When layered hexagonal (held flat) Al0.83Sc0.17N with Gd on 2.08% of the cation sites (stress-free, one quasi-random Al39Sc8GdN48 cell) is calculated with r²SCAN+rVV10 (remark: not checked against measurements), the unit-cell edge length a is 3.377 Å and the c-axis lattice constant is 4.239 Å. We ran RPBE//r²SCAN+rVV10 on the reaction phenol → OPh* + H* (by O-H scission) on clean Ru(0001) (surface cell area 1.01 nm²) (remark: not checked against measurements) and found that its energy change from isolated reactants to adsorbed products, surface annealed is -1.17 eV. When the reaction of adsorbed Mo(NH)Cl<sub>4</sub> with adsorbed H to produce adsorbed Mo(NH)Cl<sub>3</sub> and HCl on the Mo/N-terminated (001) surface of β-Mo<sub>2</sub>N is calculated with RPBE//rev-vdW-DF2 (remark: this method puts whole depositions too far uphill; the program warned about an electronic state), the ΔE<sub>rxn</sub> (species adsorbed separately) is 1.26 eV. When polar Pca2₁ ZrO<sub>2</sub> containing Mg on 3.12% of cation sites together with compensating O-site vacancies on 1.56% of O sites ((111) thin film under +3% epitaxial strain, equal biaxial, one Zr<sub>31</sub>MgO<sub>63</sub> SQS supercell, single-domain, Cartesian 1 along the longest lattice vector of the polar cell, 3 along +P with fluorite as the zero of polarization) is calculated with r²SCAN+rVV10 (remark: not checked against measurements; the polar phase is strongly distorted), the elastic modulus C44 is 62 GPa, the elastic modulus C55 is 10 GPa and the elastic modulus C66 is 62 GPa. When the reaction N-H* + SiMe(NMe2)3 → N-SiMe(NMe2)2* + HNMe2 (SiMe(NMe2)3 = tris(dimethylamino)(methyl)silane) on amorphous Si3N4 with 4.3 NH2 and 4.3 NH per nm² (1.16 nm² cell, gas at 10 Pa) is calculated with transition-state theory on r²SCAN+rVV10 (remark: this method missed its lab check on sticking probabilities; its edge-sharing tetrahedra may be unusually reactive; one patch of a glass that a learned potential made; the slab has a lower form), the log10 of the site-normalised net rate (s⁻¹) at 150 °C, parallel reactions not considered is -13.8, the log10 of the site-normalised net rate (s⁻¹) at 250 °C, parallel reactions not considered is -11.9, the log10 of the site-normalised net rate (s⁻¹) at 350 °C, parallel reactions not considered is -10.5 and the log10 of the site-normalised net rate (s⁻¹) at 450 °C, parallel reactions not considered is -9.6. We ran ωB97X-D3(BJ) on gaseous BeF⁻ (singlet, anion of: beryllium monofluoride) and found that its zero-point vibrational energy (ZPVE) is 0.064 eV and its harmonic frequency is 1026 cm-1. When splitting of CHCNCH* into co-products CHNC* and CH* on the (111) face of iridium is calculated with r²SCAN+rVV10//rev-vdW-DF2 (remark: the same calculation in rev-vdW-DF2 missed its lab check), the forward barrier E<sub>a</sub>,fwd, referenced to the adsorbed reactant is 1.22 eV. When the gas-phase reaction [Zn(OtBu)2]2 → 2 Zn(OtBu)2 is calculated with a collision-limit estimate on PBE0-D3(BJ) (remark: not checked against measurements), the upper limit of log10 k∞ (k∞ in s⁻¹) at 200 °C is 1.8, the upper limit of log10 k∞ (k∞ in s⁻¹) at 300 °C is 5.1 and the upper limit of log10 k∞ (k∞ in s⁻¹) at 400 °C is 7.4. We ran HSE on Mg on the In site in c-indium oxide (charge +1, spin 1, on the In site with 6 O at a mean 2.19 Å, about C1 symmetry, nucleus: O with 1 Mg at 2.20 Å and 2 In at 2.20 to 2.30 Å, with the most spin) (remark: a lower, rearranged state exists) and found that its Fermi contact hyperfine coupling a<sub>iso</sub> of ¹⁷O is -20.8 MHz, its ¹⁷O axial hyperfine parameter b with A∥ = a + 2b is -59.2 MHz, its quadrupolar coupling constant χ of oxygen-17 is -14.0 MHz, its EFG asymmetry (V<sub>xx</sub> − V<sub>yy</sub>)/V<sub>zz</sub> is 0.15, its Voronoi atomic spin population ρ is 0.798 electrons and its site-projected net spin of s character (PAW sphere) is 0.011 electrons. We ran HSE06 on r²SCAN geometries on an O atom (bonded to 2 In and 2 Zn; 3.98 Å from the defect) at interstitial H (charge -1; as H on metal; nearest metals In at 1.8 Å, In at 2.0 Å, In at 2.9 Å, In at 2.9 Å and In at 3.0 Å) in amorphous In-Zn oxide (In:Zn = 1:1) (remark: such values missed their lab check; a learned potential made the glass; usually not the lowest form at this charge) and found that its NQCC C_Q for ¹⁷O is 2.21 MHz. We ran LAK on r²SCAN geometries on an O atom (bonded to 3 In and 1 Zn; 2.98 Å from the defect) at an O vacancy (charge 0; the missing O was bonded to 4 In; nearest metals In at 2.2 Å, In at 2.2 Å, In at 2.4 Å, In at 2.4 Å and In at 3.1 Å) in amorphous phase of In-Ga-Zn-O with 4:2:3 cation stoichiometry (remark: such values missed their lab check; a learned potential made the glass) and found that its NQCC C_Q for ¹⁷O is 3.23 MHz. When the aqueous equilibrium [Al(H2O)6]³⁺ + C2H6O2 ⇌ [Al(C2H6O2)(H2O)5]³⁺ + H2O (ligand, in any protonation state: ethylene glycol) is calculated with LC-ωPBE-D3(BJ)/SMD//B3LYP-D4 with no outer waters (remark: the same calculation in ωB97M-V/SMD missed its lab check; the method's mean absolute error on like measurements is 8.8 log units), the log10 of the stability constant at 25 °C is 1.3.